Computed values

- LuGaAl2O6 [R3]: SevenNet-0 (machine-learned potential) C44 77.04 GPa, isotropic Poisson ratio (VRH) 0.299, longitudinal sound velocity vl (polycrystalline) 6.738 km/s, S-wave velocity of the polycrystalline material 3.608 km/s, Debye temperature derived from elastic moduli 553.4 K
- orthorhombic WTiAs₂ [Imm2], +1% (010) biaxial strain: PET-OMat-S (machine-learned potential) cell volume per atom 16.8 Å^3/atom
- YSc4N5 [Immm]: PET-OMat-S (machine-learned potential) lowest zone-center optical phonon frequency (negative if imaginary) 147.3 1/cm
- GaIn₄AlTe₃Se₃, isolated sheet, biaxial in-plane strain ε = -0.75%: HSE06@PBE (remark: doubtful) VBM depth below vacuum 5.90 eV
- orthorhombic Cr₂PBr₂I [Pmm2], AFM, alternating (110) planes: LDA magnetic moment 0.00 Bohr magnetons per atom
- Cs2PdAgF6 [Fm-3m]: r2SCAN+SOC (remark: doubtful: it includes the strain energy of another functional's geometry) ΔEf -2.13 eV/atom
- cubic K3Bi [Fm-3m], -1% uniaxial strain along [110]: r2SCAN calculated lowest direct bandgap 0.724 eV
- cubic perovskite TiBaO₃, under 3 GPa: WC calculated lowest direct bandgap 1.829 eV; vs measured: TiBaO3 (Pm-3m) at ambient pressure: band gap 3.41 eV (thermal gap from high-temperature equilibrium conductivity (above 600 C), conductivity minimum vs PO2)